Computed values

According to SevenNet-l3i5 (machine-learned potential), tetragonal PtZrO4 (I41md, tetragonal) (using the TiPtO4 cell parameters) (remark: without LO-TO splitting) has a top optical phonon of 874 cm⁻¹. According to OFR2, orthorhombic MoTa3 (Immm, orthorhombic) has a volume of 17.1 Å³ per atom. According to DFT-PBEsol, orthorhombic PtFe3B2 (Fmm2, orthorhombic) has an energy of formation of -0.25 eV per atom. According to DFT-r2SCAN, TiNi2 (Cmcm) (+2% uniaxial strain along [010]) has a volume of 12.2 Å³ per atom. At the DFT (LDA) level, tetragonal PdMnTiZr (P4mm, tetragonal) shows a density of states within about 0.4 eV of the Fermi level of 0.835 states/eV per atom. According to HISS+SOC, trigonal Zr3SnSTe7 (P3m1, trigonal) has a calculated band gap of 0.00 eV. According to DFT-r2SCAN, orthorhombic AlZn2LiLa (Imm2, orthorhombic) (using the LaPdZn2Al cell parameters) has a mean distance to the nearest neighbour of 2.695 Å and a mean distance from the Li site to its 5 nearest neighbours of 2.585 Å. At the evGW@r2SCAN level, SO3 (P21/c) (+3% biaxial strain in the (010) plane, other dimensions held) shows a calculated band gap of 10.43 eV. At the vdW-DF3-opt2 level, tetragonal GaHfSe (P4/nmm, tetragonal) shows a volume of 18.6 Å³ per atom. According to DFT (LDA), AlB2-type YB2 has a resistivity times mean free path, ρλ (along c) of 14.12 10⁻¹⁶ Ω m². At the DFT-HSE06 level, trigonal Sn2C9Si (P3m1, trigonal) shows a volume of 9.8 Å³ per atom. At the PET-OMAD-S (machine-learned potential) level, triclinic In2Zn2Ag2Te3Se3 (P1, triclinic) shows a shear modulus (Hill average) of 16.78 GPa, a Young's modulus (Hill average) of 45.14 GPa, a highest zone-centre vibration of the computed cell of 214.0 cm⁻¹, an energy of mixing from AgZnInTe3 and AgZnInSe3 in the Cm structure of 8.900 meV/atom, a Poisson's ratio (Hill average) of 0.345 and a longitudinal speed of sound in a polycrystal of 3.485 km/s. At the PET-OMAD-S (machine-learned potential) level, GaAl4N5 (I4/m) shows a shear modulus (Hill average) of 197.9 GPa, a Young's modulus (Hill average) of 473.2 GPa, an elastic constant C11 of 472.4 GPa, an elastic constant C12 of 122.5 GPa, an elastic constant C13 of 177.8 GPa and an elastic constant C33 of 428.2 GPa. At the HSE06+D3 level, orthorhombic SbF3 (Ama2, orthorhombic) (P = 2 GPa) shows a calculated smallest direct gap of 6.112 eV. According to DFT-PBEsol, trigonal BaGe2 (P-3m1, trigonal) (using the BaSi2 cell parameters) (remark: without LO-TO splitting) has a top optical phonon of 252 cm⁻¹. At the SCAN level, tetragonal Mn8B3C (P422, tetragonal) shows a density of states within about 0.4 eV of the Fermi level of 1.017 states/eV per atom.